Calculated properties

Q: What does r²SCAN+rVV10 give for Tl$_2$AsOF$_5$ in I4mm, #107?
A: The E(VB) − E(VB−1) is 0.00 eV.